1. OH-terminated amorphous Al2O3 (7.2 OH nm⁻²), reaction [C5H7O2]* + Ru(tmm)(CO)3 → [C5H7O2]Ru(tmm)(CO)2* + CO (Ru(tmm)(CO)3 = tricarbonyl(trimethylenemethane)ruthenium) at a full inhibitor layer of acetylacetone (enol) (bound by Hacac + OH* → C5H7O2* + H2O; 3.6 per nm²), 1.11 nm² surface unit cell: optB88-vdW//r2SCAN+rVV10 (remark: not checked against measurements; one patch of a glass that a learned potential made; the slab has a lower form) reaction energy with the products still adsorbed, referenced to the separated reactants 0.79 eV, energy of the separated products relative to the separated reactants 0.83 eV
2. MgO [Fm-3m], Ga on Mg's site, charge +1, no free-carrier scattering, 1e20 defects/cm³: PBEsol (partly with r2SCAN force constants) + T-matrix and Boltzmann transport (remark: the same calculation in r2SCAN missed its lab check on dopants that give free carriers; the defect's scattering is probably a little low) relative decrease in lattice thermal conductivity κ_L at room temperature 19 %, thermal resistivity increment ΔW (300 K) 4.2 m K/kW
3. cristobalite-like GeSe2 [I-42d, #122], interstitial P (P_i): r2SCAN+rVV10 (remark: the spin is unsure; a lower state may be missing) unpaired-spin count for q = +1 0.0, unpaired-spin count for q = 0 1, unpaired-spin count for q = -1 0.0, P local moment for q = 0 (PAW sphere) 0.03 Bohr magnetons
4. amorphous Ga2O3 (a-Ga2O3), O atom (bonded to 4 Ga; 2.67 Å from the defect) at an O vacancy holding one H (charge +1; as H on metal; the missing O was bonded to 3 Ga; nearest metals Ga at 1.7 Å, Ga at 2.0 Å, Ga at 2.0 Å, Ga at 2.9 Å and Ga at 3.1 Å): HSE06 on r2SCAN geometries (remark: such values missed their lab check; a learned potential made the glass) ¹⁷O quadrupolar coupling constant C_Q 3.77 MHz
5. Ir [Fm-3m, #225], unsupported (100) film with a thickness of 1.35 nm, made, 7-layer slab: PBEsol on rescaled r2SCAN geometries density of states at the Fermi level 0.999 states/(eV atom)
6. α-cristobalite SiO2(101) with 4.9 single silanols per nm², after adsorbing 4.9 HCl per nm², 1.63 nm² cell: RPBE//r2SCAN+rVV10 vacuum level shift relative to the unmodified surface, referenced to the electrostatic potential deep in the slab 1.03 eV
7. reaction PtCl2(CO)2(g) + Si2H6(g) → PtSi(s) + SiCl2(g) + 2 CO(g) + 3 H2(g): CCSD(T) with measured sublimation enthalpies and rev-vdW-DF2's formation energy of the solid ΔH_298K for the reaction -1.58 eV
8. gaseous GeMe3(OSiH3), name: trimethyl(siloxy)germane: B2GP-PLYP-D3(BJ)//ωB97X-D3(BJ) (remark: not checked against measurements) vertical IP 10.07 eV, ionization energy (adiabatic) 9.17 eV
9. Br-substituted m-ZrO2(-111), initially bare, with 0.8 O per nm² removed and 2 Br added for each, surface unit cell of 1.33 nm²: r2SCAN+rVV10 pre-modification mean Bader charge of surface Zr that becomes bonded to 1 added Br 2.65 e, mean QTAIM (Bader) atomic charge of surface Zr in the modified surface, 1 added Br attached 2.62 e, initial mean bond distance to back-bonded O neighbours, intact bonds, for surface Zr that takes up 1 added Br 2.169 angstrom, avg. Zr-O back bond length, modified surface, intact bonds, surface Zr with 1 added Br 2.154 angstrom
10. cyclo[C(CH3)CH2CH2CHCH] adsorbed on Rh(111): rev-vdW-DF2 (remark: this method missed its lab check) reaction energy of formation from gaseous CH4 and gaseous H2 4.01 eV
11. amorphous indium gallium zinc oxide with an atomic ratio of In:Ga:Zn = 3:2:1, O atom (bonded to 1 In and 2 Ga; 2.62 Å from the defect) at an O vacancy (charge +2; the missing O was bonded to 3 In and 1 Ga; nearest metals Ga at 2.1 Å, In at 2.3 Å, In at 2.4 Å, In at 2.8 Å and Zn at 2.9 Å): r2SCAN (remark: not checked against measurements; a learned potential made the glass; includes a lasting rearrangement of the glass; without the cell's charged background, about 0.2 eV higher per unit of positive charge; with the core hole its sign may differ) initial-state O 1s binding energy relative to the average for oxygen in the defect-free film -0.44 eV, initial-state O 1s core-level shift (CLS) from the same atom's binding energy in the pristine structure 0.16 eV
12. bare Mo(110), reaction Mo(C6H6)2 → C12H11Mo* + H* (by C-H scission) at a full inhibitor layer of bis(dimethylamino)dimethylsilane (bound by SiMe2(NMe2)2 → SiC6H17N2* + ½ H2; 2.0 per nm²), less one molecule per cell,, 1.54 nm² cell, gas at 10 Pa: transition-state theory on optB88-vdW//r2SCAN+rVV10 (remark: not checked against measurements; a structure isn't fully relaxed; an unconfirmed saddle; its electronic state is in doubt; the inhibitors move aside, over an unknown barrier; with estimated vibrations) decadic logarithm of the reaction probability per incident molecule at 250 °C 0.0
13. Gd-doped anatase TiO2 with 2 Gd substituting for Ti and 1 oxygen vacancy per 8 formula units, lowest-energy configuration found, zero stress, space group P1, axes of the ideal anatase cell with a ≤ b: r2SCAN+rVV10 (remark: not checked against measurements; the anatase cell is probably only metastable; the anatase cell is partly reconstructed) a 3.552 angstrom, lattice parameter b 3.587 angstrom, unit cell parameter c 10.758 angstrom, volume per formula unit 33.88 Å³, max(abs(α − 90°), abs(β − 90°), abs(γ − 90°)) 7.4 deg
14. Cu2O(100) with 5.6×10¹⁴ cm⁻² bridging OH (copper native oxide model), reaction O-H* + HfCp(OMe)3 → O-Hf(OMe)3* + CpH (HfCp(OMe)3 = (cyclopentadienyl)trimethoxohafnium), supercell area 1.43 nm², p_gas = 10 Pa: transition-state theory on HSE06-D3(BJ)//r2SCAN+rVV10 (remark: r2SCAN+rVV10 missed its lab check on sticking probabilities; with estimated vibrations) log10(net TOF / s⁻¹) at 150 °C, without competing reactions 0.5, log10(net TOF / s⁻¹) at 250 °C, without competing reactions -0.4, log10(net TOF / s⁻¹) at 350 °C, without competing reactions -1.0, log10(net TOF / s⁻¹) at 450 °C, without competing reactions -1.4
15. layer of F adatoms on the Si-terminated TiSi(210) surface (b < c < a setting), 0.97 nm² surface supercell: r2SCAN+rVV10//rev-vdW-DF2 (remark: not checked against measurements; the surface itself rearranges; lies above a mixture of thinner and denser layers in rev-vdW-DF2) mean reaction energy per adsorbate for forming the adlayer from F2(g), at 14.4 nm⁻² -3.95 eV
16. La-substituted AlN in the layered hexagonal phase, kept flat, with La at 8.33% cation-site occupancy, wz (0001) in-plane lattice, ε_∥ = 0%, 1 SQS, Al44La4N48: r2SCAN+rVV10 average Bader charge of Al 2.51 e, average Bader charge of La 1.77 e, average Bader charge of N -2.45 e